Within PBE0-D3(BJ)/SMD//B3LYP-D4, the wet-chemical oxidation of the Ge-Si bond in native-oxide-capped SiGe (Ge(OSiH3)3-SiH3 cluster) by aqueous H2O2 (extra explicit H2O: 3, etchant: 1 mol/L, reaction type: multistep oxidation) (remark: this method missed its lab check; in ωB97M-V/SMD it lies below a neighboring minimum, so is no barrier from that side) is found to have an activation free energy ΔG‡ from the isolated reactants to TS1 at 25 °C (H transfer with formation of the Si-O bond) of 57.0 kJ mol⁻¹. Within RPBE//rev-vdW-DF2, the reaction C2H5* → CH3* + CH2* on Ru/Si-terminated CsCl-type RuSi(110) (remark: not checked against measurements) is found to have a ΔE of reaction with adsorbates at infinite separation of 1.06 eV. InAs (F-43m) with Se replacing 3.7% of the As atoms (6.6×10²⁰ cm⁻³) (neutral dopants in a periodic supercell, lattice constants fixed at the undoped r2SCAN+rVV10 values, without SOC) was studied in r2SCAN (remark: not checked against measurements), where its Fermi level position above the conduction band edge of the undoped host in the rigid-band approximation (RBA) at the same electron count equals 1.344 eV and its rigid-band density of states at the Fermi level of the undoped host at the same electron concentration equals 3.5e+21 per eV per cm³. the conversion of adsorbed RuO(C2H5)F3 and adsorbed hydrogen into adsorbed RuOF3 and adsorbed C2H6 on Ru(0001) was studied in harmonic transition-state theory on r2SCAN+rVV10//rev-vdW-DF2 (remark: the same calculation in rev-vdW-DF2 missed its lab check on barriers; only an estimate, as no saddle converged), where its log10 of the forward reaction rate per site in s⁻¹ at unit coverages and 200 °C equals -1.1, its log10 of the forward reaction rate per site in s⁻¹ at unit coverages and 300 °C equals 1.5, its log10 of the forward reaction rate per site in s⁻¹ at unit coverages and 400 °C equals 3.3 and its 300 °C reverse rate constant per site at unit coverages, log10(k/s⁻¹) equals 2.4. Within LDA, rock-salt AlN doped with 50 at.% Lu (cation basis) (stress-free, Al24Lu24N48 SQS supercell, one configuration) (remark: not checked against measurements) is found to have a cell parameter a of 4.410 angstrom. Within optB88-vdW//r2SCAN+rVV10, the reaction EtOH → OEt* + H* (by O-H scission; EtOH = ethanol) on bare Mo(110) slab (1.12 nm² surface unit cell) (remark: not checked against measurements) is found to have an adsorbed-product state energy with respect to the isolated reactants of -2.53 eV. Within ωB97X-D3(BJ), gaseous MoMeF (name: fluoro(methyl)molybdenum) is found to have a zero-point vibrational energy of 0.982 eV, an ω_min (harmonic) of 136 cm-1 and a highest harmonic frequency of 3132 cm-1. the reaction Ir(hfac)(CO)* → Ir(hfac)* + CO* on Ir(211) (hfac: hexafluoroacetylacetonate) was studied in optB88-vdW//rev-vdW-DF2 (remark: this method puts whole depositions too far uphill), where its ΔE of reaction with adsorbates at infinite separation equals -0.36 eV. Within r2SCAN with semicore states, an In atom (bonded to 6 O at 2.03 to 2.26 Å) in amorphous In2O3 (a-In2O3) (defect-free, melt-quenched sample 1) (remark: such values missed their lab check, which had only other elements; a learned potential made the glass; the sign means little, as η is near 1) is found to have a quadrupole coupling constant C_Q of ¹¹⁵In of 185 MHz. Within r2SCAN, a Ga atom (bonded to 4 O; 3.78 Å from the defect) at interstitial H (charge -1; as a hydroxyl; nearest metals Ga at 2.5 Å, In at 2.7 Å, In at 3.0 Å, In at 3.0 Å and In at 3.3 Å) in amorphous In-Ga-Zn-O (In:Ga:Zn = 3:1:1) (remark: not checked against measurements; a learned potential made the glass; it may ionize in a larger cell; metals trap two of the electrons, and in HSE06 such forms are almost never as stable as charge +1; includes a lasting rearrangement of the glass; without the cell's charged background, about 0.2 eV higher per unit of positive charge; with the core hole its sign may differ) is found to have an initial-state Ga 1s core-level binding energy shift relative to the Ga average in the defect-free film of 0.13 eV and an initial-state chemical shift of the Ga 1s XPS binding energy from the same atom's defect-free value of 0.00 eV. A surface N atom (bonded to 2 H and Si, and to Ru of the adsorbate; donating an H bond to N; 0.1 Å above the adsorbate-free surface's top heavy atom) beside the adsorbed product of the step Ru(chd)(CO)3 → Ru(chd)(CO)2* + CO (chd = 1,3-cyclohexadiene) on (0001)-oriented β-Si3N4 with surface concentrations of 6.0 × 10¹⁴ NH2/cm² and 6.0 × 10¹⁴ NH/cm² (θ = 0.67 nm⁻²) was studied in HSE06 ΔSCF on r2SCAN+rVV10 geometries (remark: its lab check passed, but had no case like this; the product may have lower forms), where its N 1s core ionization energy (relative to the vacuum level of the surface with no adsorbate, calibrated using one experimental peak) equals 402.52 eV and its N 1s core-level shift with respect to the substrate line equals 2.09 eV. the SiH3 adlayer on the Si-terminated C49-TiSi2(021) surface (a < c < b) (1.36 nm² surface supercell) was studied in rev-vdW-DF2 (remark: at best metastable in rev-vdW-DF2), where its Φ(θ = 7.4 nm⁻²) equals 4.53 eV and its layer-averaged Bader charge of the adsorbates at a surface density of 7.4 nm⁻² equals -0.08 e. a shorted MIM capacitor with a wurtzite Al0.67Sc0.33N(0001) dielectric and Al(111) electrodes (8 cation planes thick, ordered alloy with zigzag chains of the rarer cation, fcc Al strained to fit the film, abrupt single-domain model, with 2/3 N added for each outermost cation at its top interface, at the top electrode) was studied in r2SCAN+rVV10 (remark: this method missed its lab check; an electrode reconstructed; includes any change in the interface's bonding), where its n-type SBH difference between polarization states (away from minus toward the electrode) equals -0.01 eV, its n-type SBH difference between polarization states (away from minus toward the electrode, scaled to large film thickness) equals -0.01 eV and its effective screening length λ equals -0.001 angstrom. S solute at the Σ5(310)[001] STGB in fcc Ag (Ag-site substitution in the boundary plane, coverage one solute per 1.07 nm²) was studied in r2SCAN (remark: this method missed its lab check), where its segregation energy relative to a substitutional site in bulk Ag (negative = favorable segregation) equals -0.41 eV. a peroxide defect formed by hole self-trapping (charge state +2) in amorphous In-Ga-Zn-O (In:Ga:Zn = 2:1:2) (located within a few Å of an O atom contributing to the VBM, whose bonds were originally 1.98 Å to Zn and 2.13 and 2.14 Å to In, ε_F at the CBM, relative to the defect-free host) was studied in HSE06 (remark: a learned potential made the glass; not checked against measurements, and a related check on crystals missed; one site in one model), where its energy of formation for charge state +2 equals 2.18 eV. Within transition-state theory on optB88-vdW//r2SCAN+rVV10, MoO2Br2 adsorbed on a full inhibitor layer of acetylacetone (enol) (bound by Hacac + OH* → C5H7O2* + H2O; 3.6 per nm²), less one molecule per cell, on amorphous Al2O3 with 7.2 OH/nm² (in-plane cell area 1.11 nm², pressure of the gas 10 Pa) (remark: not checked against measurements; one patch of a glass that a learned potential made; the slab has a lower form; with estimated vibrations) is found to have a lg θ_eq for molecular adsorption at 400 °C, with no reactions considered of -6.1.